{"compound": "V_Ga near the interface of SiO2 with the (1-100) face of GaN", "system": "6.3 Å into the GaN from interface 1, at a site bonded to 4 N", "method": "HISS", "remark": "one site in one model; a metastable level in HSE06; a broken-symmetry spin state; the same calculation in HSE06 missed its lab check", "thermodynamic charge transition level ε(+1/0) referenced to the GaN valence band maximum [eV]": 1.42}
{"compound": "an N dangling bond (backed by three Ga) with added F near the interface of Al2O3 on GaN(0001)", "system": "1.3 Å into the GaN from interface 2, the N face, (000-1), of GaN against Al2O3", "method": "r2SCAN meta-GGA", "remark": "one site in one model; a lower structure may be missing; the passivant doesn't stay bonded at the defect; the defect moves or rebonds away from this site; its depth differs with its charge; the same calculation in HSE06 missed its lab check", "thermodynamic charge transition level ε(-1/-2) referenced to the GaN valence band maximum [eV]": 1.44}
{"compound": "V_N defect in the interface region of Al2SiO5 on GaN(0001)", "system": "3.5 Å into the GaN from interface 2, the N face, (000-1), of GaN against Al2SiO5, at a site bonded to 4 Ga", "method": "HSE06 hybrid DFT", "remark": "one site in one model; a metastable level; this method missed its lab check", "thermodynamic charge transition level ε(0/-1) referenced to the GaN valence band maximum [eV]": 3.12, "E_CBM(GaN) − ε(0/-1) [eV]": 0.09, "E(0/-1) − E_V, with E_V of amorphous Al2SiO5 [eV]": 4.07, "thermodynamic transition level (0/-1), energy below the conduction band minimum of amorphous Al2SiO5 [eV]": 1.65}
{"compound": "Ga vacancy near the pseudomorphic Al0.5Ga0.5N/GaN(0001) interface", "system": "6.2 Å into the GaN from interface 1, the Ga face, (0001), of GaN against Al0.5Ga0.5N, at a site bonded to 4 N", "method": "TASK", "remark": "one site in one model; one charge is only metastable; the defect moves or rebonds away from this site; a broken-symmetry spin state; the same calculation in HSE06 missed its lab check", "thermodynamic charge transition level ε(+2/+1) referenced to the GaN valence band maximum [eV]": -0.29}
{"compound": "interfacial N-vacancy–F complex in the coherently strained Al0.25Ga0.75N/GaN(0001) heterostructure", "system": "1.0 Å into the Al0.25Ga0.75N from interface 1, the Ga face, (0001), of GaN against Al0.25Ga0.75N", "method": "r2SCAN meta-GGA", "remark": "one site in one model; the same calculation in HSE06 missed its lab check", "thermodynamic charge transition level ε(+2/0) referenced to the GaN valence band maximum [eV]": 2.16}
{"compound": "near-interface H_i at the GaN(0001)/HfO2 interface", "system": "1.1 Å into the amorphous HfO2 from interface 1, the Ga face, (0001), of GaN against HfO2, bonded to 1 O at charge +1, bonded to 1 Ga + 1 Hf at charge -1", "method": "HSE06 hybrid DFT", "remark": "one site in one model; a metastable level; the H stays a proton, with its electrons on the stack's own atoms; its depth differs with its charge; this method missed its lab check", "thermodynamic charge transition level ε(0/-1) referenced to the GaN valence band maximum [eV]": 1.66, "E_CBM(GaN) − ε(0/-1) [eV]": 1.55, "E(0/-1) − E_V, with E_V of amorphous HfO2 [eV]": 2.65, "thermodynamic transition level (0/-1), energy below the conduction band minimum of amorphous HfO2 [eV]": 2.90}
{"compound": "F_N substitutional defect near the Si3N4/GaN interface, polar-face model", "system": "1.2 Å into the GaN from interface 1, the Ga face, (0001), of GaN against Si3N4", "method": "HISS", "remark": "one site in one model; the same calculation in HSE06 missed its lab check", "thermodynamic charge transition level ε(+2/0) referenced to the GaN valence band maximum [eV]": 3.09}